Formula  System  Method  Remark  N↑ − N↓ summed over all As atoms [electrons]  N↑ − N↓ summed over all B atoms [electrons]  N↑ − N↓ summed over all Ga atoms [electrons]  N↑ − N↓ summed over all O atoms [electrons]
gallium arsenide  oxygen at the arsenic position paired with boron at the gallium position (OAs–BGa), defect charge 0, electron spin 1/2, point symmetry close to C_3v  PBEsol on HSE06 geometries  this charge is never the stable one  0.22  0.44  0.30  0.03